We ran MACE-MPA-0 (machine-learned potential) on orthorhombic C2NV3 (space group Immm, No. 71) (+0.5% isotropic strain within the (001) plane) (remark: without LO-TO splitting) and found that its highest-frequency Γ mode without LO–TO splitting is 670 1/cm.
We ran rVV10 on monoclinic Al2Ga2SeTe5 (space group Cm, No. 8) (remark: without LO-TO splitting) and found that its highest-frequency Γ mode without LO–TO splitting is 271 1/cm.